Y2ZrS5 (Pnma)
functional: DFT-r2SCAN
electronic permittivity: 8.19
ionic permittivity: 10.1
refractive index: 2.86
birefringence: 0.069
reflectance below the gap: 0.232
electronic polarisability: 27.5 Å³ per formula unit

3R-GaSe
functional: r²SCAN + SOC
undoped Seebeck coefficient (900 K): -143 μV/K

AsSe2 (C2/m)
functional: r²SCAN + SOC
remark: The undoped crystal's own electrons and holes change the coefficient by 10 μV/K or more up to 10¹⁹ per cm³ at 900 K, and the second set's often at heavier doping and lower temperature too. Those values hang on the gap, and on giving electrons and holes the same relaxation time. r2SCAN usually makes a gap too narrow. HSE06 gives these bands a gap of 1.08 eV
undoped Seebeck coefficient with scattering by density of states (600 K): -559 μV/K
undoped Seebeck coefficient with scattering by density of states (900 K): -359 μV/K

CaCu4P2 (P42/mnm)
functional: DFT-r2SCAN
percent change of axes for 1 percent of volume (a): 0.35
percent change of axes for 1 percent of volume (c): 0.30

CaNiIn2 (Cmcm)
functional: DFT-r2SCAN
rms displacement along one axis at 0 K (Ca): 0.054 Å
rms displacement along one axis at 0 K (Ni): 0.047 Å
rms displacement along one axis at 0 K (In): 0.040 Å

Y2Te4O11 (C2/c), mobile holes (h⁺)
functional: r²SCAN + SOC
Seebeck coefficient at 900 K (doping 1e+18 per cm³): 770 μV/K
Seebeck coefficient at 900 K (doping 1e+19 per cm³): 571 μV/K
Seebeck coefficient at 900 K (doping 1e+20 per cm³): 374 μV/K
Seebeck coefficient at 900 K (doping 1e+21 per cm³): 182 μV/K

InTe (Fm-3m)
functional: r²SCAN+rVV10
mean on site force constant (In): 48 N/m
mean on site force constant (Te): 57 N/m

stillwellite-type PbBPO5
functional: DFT-r2SCAN
remark: has imaginary modes; without LO-TO splitting
highest zone-center phonon frequency: 1171 cm⁻¹